[RPBE//r²SCAN+rVV10] trimethylsilylated α-cristobalite SiO2(101) with 2.4 OSiMe3 and 2.4 OH per nm², etch step (*O)Si(CH3)3 + SF4(g) → (*O)SiF(CH3)2 + CH3(SF3)(g) (SF4 replacing CH3), 1.63 nm² cell (remark: not checked against measurements): reactant adsorption energy before reaction (negative means binding) = 0.51 eV, net reaction energy including product desorption, relative to the separated reactants = -1.95 eV, energy of reaction at the most favorable site found, from isolated reactants to desorbed products = -2.41 eV, energy change from the separated reactants to the products as adsorbed, desorption not included = -1.63 eV
[ωB97M-V//ωB97X-D3(BJ)] gaseous MoH(CO)4, name: tetracarbonylhydridomolybdenum (remark: spin-contaminated): energy change of the cation on relaxation from the neutral geometry = -0.72 eV
[binary-encounter-Bethe (BEB) theory on Hartree-Fock orbitals with an ωB97M-V threshold] gaseous GaCl2(NSi2H6), name: dichloro(disilylamido)gallium (remark: not checked against measurements): total electron impact ionisation cross-section at 100 eV = 17.2 Å², total electron impact ionisation cross-section at 200 eV = 13.5 Å², total electron impact ionisation cross-section at 500 eV = 7.93 Å², total electron impact ionisation cross-section at 1000 eV = 4.84 Å²
[ωB97M-V/C-PCM//B3LYP-D4] F⁻-mediated splitting of Sn(OH)3-OSn(OH)3 (SnO2 model cluster) at its Sn–O bond under aqueous conditions, 1 further explicit water, etchant at 1 mol/L, a path on which the metal first binds the new group (remark: this method missed its lab check; the change with temperature is unreliable; the metal has fewer neighbors than in many solids, so may react far more easily than its film; the metal may hold too few waters; with so few waters the separated reactants lie too high, so the etchant seems too reactive; ωB97M-V's barriers on metals are below measured ones; forms with a further bridge, which can be much lower, were left out): log10 of the pseudo-first-order Eyring rate constant per bond in s⁻¹ at 80 °C and 1 mol/L etchant = 1.6
[rev-vdW-DF2] Ir atom adsorbed on IrSi(011), Si-terminated, in the setting with b < a < c: smallest bond length between Ir of the adsorbate and Si of the surface = 2.25 Å, minimum Ir-Ir bond length between adsorbate and surface = 2.57 Å
[LAK + defect scattering theory] trimolybdenum silicide (#223), F_i center (remark: not checked against measurements): dρ_0/dc (c → 0) = 14.9 μΩ cm per at.%
[r2SCAN meta-GGA] amorphous In-Ga-O with In:Ga = 3:1, O atom (bonded to 3 In; 2.16 Å from the defect) at interstitial H (charge -1; as a hydroxyl; nearest metals Ga at 2.5 Å, In at 2.6 Å, In at 2.9 Å, Ga at 3.0 Å and In at 3.1 Å) (remark: such values missed their lab check; a learned potential made the glass; metals trap two of the electrons, and in HSE06 such forms are almost never as stable as charge +1): nuclear quadrupole coupling constant C_Q of ¹⁷O = 4.84 MHz, EFG tensor asymmetry = 0.49
[LAK on r²SCAN geometries] amorphous InGaZnO4, O atom (neighbours Ga at 1.82 Å (which has 3 O), Ga at 1.84 Å (4 O), Zn at 1.99 Å (4 O); 3.09 Å from the defect) at an O vacancy (charge +1; the missing O was bonded to 1 In, 1 Ga and 2 Zn; nearest metals Ga at 1.9 Å, Zn at 2.0 Å, In at 2.5 Å, Zn at 2.6 Å and Zn at 3.3 Å) (remark: not checked against measurements; a learned potential made the glass; it may ionize in a larger cell; this form is never the stable one in HSE06): ¹⁷O isotropic hyperfine coupling constant = -39.8 MHz, ¹⁷O hyperfine coupling A_xx (smallest-magnitude principal value) = -32.7 MHz, ¹⁷O HFC tensor principal value of intermediate magnitude = -32.9 MHz, ¹⁷O hyperfine coupling A_zz (largest-magnitude principal value) = -53.7 MHz
[scalar-relativistic r²SCAN] O–Sb pair (neutral atoms, isolated), lowest electronic state found, the interaction energy over the bare nuclei's repulsion (remark: not checked against measurements): screening function φ(0.5 Å) = 0.0710, screening function φ(0.6 Å) = 0.0479, screening function φ(0.7 Å) = 0.0330, screening function φ(0.8 Å) = 0.0233, screening function φ(0.9 Å) = 0.0166, screening function φ(1 Å) = 0.0115
[r2SCAN meta-GGA] Pd5ZnSe (#123), r2SCAN structure: ballistic conductance per unit area across the (001) plane = 0.306 ×10¹⁵ S/m², ballistic conductance per unit area across the (100) plane = 0.230 ×10¹⁵ S/m², ballistic conductance per unit area across the (110) plane = 0.231 ×10¹⁵ S/m², ballistic conductance per unit area across the (101) plane = 0.254 ×10¹⁵ S/m², ballistic conductance per unit area across the (111) plane = 0.243 ×10¹⁵ S/m²
[HSE06 hybrid DFT] corundum (aluminum(III) oxide), P_Al center, charge -1, spin 1/2, about C3 symmetry, nucleus: O with 4 Al at 1.87 to 1.98 Å, 2.9 Å from the atom with the most spin, mean of 3 alike: integrated p spin density inside the atomic PAW sphere = 0.013 electrons
[PBEsol ΔSCF on r²SCAN+rVV10 geometries] bare (0001) face of beta-Si3N4, C atom (in C4H11NSi; bonded to 2 H and Si, and to Si of the surface) of reacted SiMe3(NMe2) (split into C4H11NSi (on N and Si), H (on N) and CH3 (on Si)), coverage 0.67 per nm² (remark: not checked against measurements; the surface is metastable, as it has a lower form; other products may be lower): E_B(C 1s) − E_B(C 1s of C bonded to 3 H and one Si in SiMe3(NMe2) gas) = -0.08 eV
[r2SCAN meta-GGA] amorphous indium gallium zinc oxide with an atomic ratio of In:Ga:Zn = 1:3:2, Zn atom (bonded to 4 O; 3.82 Å from the defect) at an O vacancy holding two H (charge 0; as two H on metals; the missing O was bonded to 2 In and 1 Ga; nearest metals In at 1.8 Å, Ga at 1.8 Å, In at 2.3 Å, Ga at 3.1 Å and Ga at 3.2 Å) (remark: such values missed their lab check; a learned potential made the glass): ⁶⁷Zn quadrupole coupling C_Q (eQV_zz/h) = 21.9 MHz, EFG tensor asymmetry = 0.46
[transition-state theory on optB88-vdW//r²SCAN+rVV10 (no better than guessing on published processes)] bare Mo(110) surface against an AlN(0001) surface with mixed NH2/NH3 termination, three NH2 for every NH3 on the top Al atoms, initial uptake of MoO2Cl2 after the inhibitor acetylacetone (enol) (100 Pa; a layer with a one-molecule gap in each cell wherever it stays), precursor at 10 Pa (remark: r2SCAN+rVV10 missed its lab check on sticking probabilities; first steps on ideal surfaces, not a film's selectivity; the limits are for a further step that takes 1 s or no time; this approach missed its lab check on selectivity; uptake on AlN is rough; uptake on Mo(110) may be too high): lower bound on the orders of magnitude by which uptake is faster on Mo(110) than on AlN at 250 °C = 3.0, lower bound on the orders of magnitude by which uptake is faster on Mo(110) than on AlN at 400 °C = 3.7, lower bound on the orders of magnitude by which uptake is faster on Mo(110) than on AlN at 550 °C = -0.1, upper limit of log10 of the uptake rate on Mo(110) over that on AlN at 250 °C = 6.0, upper limit of log10 of the uptake rate on Mo(110) over that on AlN at 400 °C = 5.9, upper limit of log10 of the uptake rate on Mo(110) over that on AlN at 550 °C = 5.9
[r2SCAN meta-GGA] In-substituted wurtzite AlN (8.33% cation-site substitution), (0001) film at +3% biaxial strain, one quasi-random Al44In4N48 cell, lowest unconstrained path found for polarization reversal in 48 formula units (remark: not checked against measurements): barrier height for polarization switching = 75.5 meV per formula unit
[HSE06 hybrid DFT] an O vacancy near the interface of amorphous HfO2 on amorphous InGaZnO4, 0.0 Å into the amorphous HfO2 from interface 1 (remark: one site in one model; shallow levels aren't counted; includes a wider rearrangement of the stack; a lower structure may be missing): lowest-formation-energy charge state across the whole amorphous InGaZnO4 band gap = 2 e
[r²SCAN-D4/SMD//B3LYP-D4 with 12 explicit outer waters] aqueous binding of C7H3NO4²⁻ to [Cu(H2O)6]²⁺ yielding [Cu(C7H3NO4)(H2O)2] + 4 H2O, ligand, in any protonation state: dipicolinate (remark: the same calculation in ωB97M-V/SMD missed its lab check; the method's mean absolute error on like measurements is 1.9 log units; a structure keeps a stray imaginary mode): log10 of the association constant at 25 °C = 16.7
[r²SCAN-D4//PBE0-D3(BJ)] gas-phase reaction Fe(iPr-amd)2 + NH3 → Fe(NH2)(iPr-amd) + HiPr-amd, iPr-amd: N,N'-diisopropylacetamidinato (remark: not checked against measurements; the saddle lies below the separated products; the reactants first form a complex; the barrier from the reactants' complex may be much higher): enthalpy of activation at 298 K (one step, relative to separated reactants) = -24.5 kJ/mol
[harmonic transition-state theory on optB88-vdW//rev-vdW-DF2] CO2* dissociation to CO* + O* at the (0001) surface of cobalt (remark: the same calculation in rev-vdW-DF2 missed its lab check on barriers): log10(k_1/s⁻¹), forward step, T = 200 °C = 8.9, log10(k_1/s⁻¹), forward step, T = 300 °C = 9.2, log10(k_1/s⁻¹), forward step, T = 400 °C = 9.5, log10(k_rev/s⁻¹) at 300 °C, per site at unit coverages = 0.6, log10 of the reaction probability per gas-surface collision at 300 °C = -2.9
[HSE06 hybrid DFT] 3C-SiC (F-43m), H migration by the interstitial mechanism, path: the lowest for long-range travel, charge +1 (remark: not checked against measurements): migration energy = 0.57 eV, volume of migration, defined as +∂E_m/∂p = -0.8 Å³, dE_m/dε for in-plane biaxial strain, (001) plane (ε > 0 in tension, min. over orientations) = -8 meV/%, biaxial strain sensitivity of the activation energy for migration, (001) plane, tension positive, signed maximum over orientations = 62 meV/%, minimum strain derivative of the migration barrier over orientations, uniaxial stress along [110] (tensile strain positive) = -5 meV/%, (∂E_m/∂ε)_max over orientations, uniaxial stress along [110], tension positive = 71 meV/%
[RPBE//r²SCAN+rVV10] otherwise chlorine-terminated Si(001)-2×1 surface, reaction Ge2H6(g) → Ge2H5* + H* (dissociative adsorption) at the two atoms of one dimer (bare Si and bare Si), 2.36 nm² cell (remark: not checked against measurements): E_ads before reaction (negative = bound) = -0.06 eV, ΔE_rxn (separated reactants → product) = -1.77 eV
[B2GP-PLYP-D3(BJ)//ωB97X-D3(BJ)] dissociative electron capture by IrCl to give Ir + Cl⁻ in the gas phase (remark: not checked against measurements): thermodynamic energy threshold E_thr at 0 K = -0.05 eV
[ωB97M-V//ωB97X-D3(BJ)] gaseous GeCl4(py), name: tetrachloro(pyridine)germanium (remark: not checked against measurements; DFT may falsely share the charge between the ion's pieces): adiabatic ionisation potential (AIP) for forming the cation as weakly bound fragments = 8.92 eV
[scalar-relativistic Hartree-Fock] Zn–Cd pair (neutral atoms, isolated), lowest electronic state found, classical scattering by the repulsive part of the potential, by centre-of-mass energy (remark: not checked against measurements): diffusion cross section at 100 eV = 4.46 Å², diffusion cross section at 300 eV = 2.83 Å², diffusion cross section at 1000 eV = 1.51 Å², diffusion cross section at 3000 eV = 0.809 Å²